Q: What does r2SCAN+rVV10 give for a freestanding (111)-oriented monoclinic ZrO2 (P21/c) thin film with a thickness of 5 cation layers (H2O coverage of 5 per 49 Å² on each side) (remark: not checked against measurements)?
A: The mean cation Bader charge in cation layer 1 (counted from the surface, mean of both faces) is 2.69 e, the mean cation Bader charge in cation layer 2 (counted from the surface, mean of both faces) is 2.67 e and the mean cation Bader charge in cation layer 3 (counted from the surface, mean of both faces) is 2.67 e.

Q: What does r2SCAN+rVV10 give for a free-standing (-111) film of 5 cation layers cut from monoclinic (P21/c) Hf0.5Zr0.5O2 (Hf and Zr in alternate planes, with 4 × (O replaced by NH) on each face per 44 Å² cell) (remark: not checked against measurements; sensitive to the arrangement of H)?
A: The mean cation Bader charge in cation layer 1 (counted from the face with the higher vacuum level) is 2.55 e, the mean cation Bader charge in cation layer 2 (counted from the face with the higher vacuum level) is 2.66 e, the mean cation Bader charge in cation layer 3 (counted from the face with the higher vacuum level) is 2.66 e, the mean cation Bader charge in cation layer 4 (counted from the face with the higher vacuum level) is 2.64 e and the mean cation Bader charge in cation layer 5 (counted from the face with the higher vacuum level) is 2.56 e.

Q: What does r2SCAN+rVV10 give for free-standing HfO2(111) (rhombohedral R3 parent phase, thickness of 5 cation layers) (indexed on a 5.1 × 5.1 × 5.1 Å cell, with 4 H2O taken up on each face per 44 Å² cell, faces named by its polarization as cut) (remark: not checked against measurements; the film left that phase as it relaxed, and what it became depends on the search)?
A: The mean cation Bader charge in cation layer 1 (counted from the polarization's positive face) is 2.66 e, the mean cation Bader charge in cation layer 2 (counted from the polarization's positive face) is 2.66 e, the mean cation Bader charge in cation layer 3 (counted from the polarization's positive face) is 2.66 e, the mean cation Bader charge in cation layer 4 (counted from the polarization's positive face) is 2.66 e and the mean cation Bader charge in cation layer 5 (counted from the polarization's positive face) is 2.66 e.